Computed values

bulk diffusion of Pt in Ir; r²SCAN (remark: this method missed its lab check); migration energy of the Pt–vacancy pair on Ir sites: 2.66 eV